Calculated properties

| Crystal | Method | Remark | Result |
|---|---|---|---|
| single Ti atom on freestanding 1H-WSe2 monolayer with two adjacent Se vacancies in the top Se layer | r2SCAN+rVV10 | this method missed its lab check; the top is a crossing of two electronic states | ΔETS for atom permeation, referenced to the gas-phase atom -1.54 eV; E_f of the penetration transition state (μ_Ti = bulk Ti) 3.34 eV; saddle-point energy for permeation through the sheet, relative to an adatom on the pristine sheet 0.01 eV |
| one calcium atom on an unsupported 1H-phase MoS2 monolayer with one sulfur vacancy on the upper side | rev-vdW-DF2 on r2SCAN+rVV10 geometries | the same calculation in r2SCAN+rVV10 missed its lab check; an electronic state is unsure | ΔETS for atom permeation, referenced to the gas-phase atom 3.56 eV; saddle-point energy for permeation through the sheet, relative to an adatom on the pristine sheet 4.91 eV |
| single gold adatom on suspended monolayer InSe without defects | RPBE on r2SCAN+rVV10 geometries | the same calculation in r2SCAN+rVV10 missed its lab check; may not be converged | ΔETS for atom permeation, referenced to the gas-phase atom 0.41 eV |
| Zr adatom on porous free-standing graphene lacking one six-atom ring, the 6 dangling-bond edge atoms each capped by one H | HSE06+rVV10 on r2SCAN+rVV10 geometries | the same calculation in r2SCAN+rVV10 missed its lab check | ΔETS for atom permeation, referenced to the gas-phase atom -1.45 eV; saddle-point energy for permeation through the sheet, relative to an adatom on the pristine sheet 0.56 eV |